SbBO3 in P-1, sheet, 1 layer | HSE06+D3(BJ) | calculated energy band gap: 4.61 eV